First-principles data

Q: What does DFT-PBEsol give for barium aluminum niobate in #123 (remark: doubtful)?
A: The hole mass (harmonic mean over directions) is 1.486 m_e.

Task: estimate the DFT-r2SCAN result for MnFeAl2 in #225.
Answer: lowest optical phonon at the zone centre (negative if imaginary) 152.3 cm⁻¹

Q: What does r2SCAN+SOC give for Co4Ni4AsP3 in #107?
A: The density of states within about 0.4 eV of the Fermi level is 0.356 states/eV per atom.

Q: What does DFT-HSE06 give for Ni2AuIn in #123?
A: The shear modulus (Hill average) is 66.56 GPa, the Young's modulus (Hill average) is 174.9 GPa, the Poisson's ratio (Hill average) is 0.314, the longitudinal speed of sound in a polycrystal is 4.452 km/s, the transverse speed of sound in a polycrystal is 2.318 km/s and the elastic Debye temperature is 317.5 K.

Q: What does r2SCAN+D3(BJ)-ATM give for Mg2CdZnSe4 in #25?
A: The theoretical band gap is 2.23 eV.

Task: estimate the DFT-r2SCAN result for wurtzite beryllium telluride (external pressure of 4 GPa).
Answer: lattice constant a 3.909 Å, lattice constant c 6.465 Å, density 5.305 g/cm³, mean distance to the nearest neighbour 2.401 Å, shortest distance from Be to its first shell of neighbours 2.401 Å and longest distance from Be to its first shell of neighbours 2.411 Å
In the lab, BeTe (zincblende, F-43m) at ambient pressure shows a density of 5.09 g/cm³ (calculated density).

Q: What does HSE06+D3 give for Bi4Sb2S3 in #164 (+2.25% biaxial strain in (0001), no Poisson relaxation)?
A: The theoretical band gap is 0.74 eV.

Task: estimate the DFT-r2SCAN result for W3Ti in P4/mmm.
Answer: volume 15.9 Å³ per atom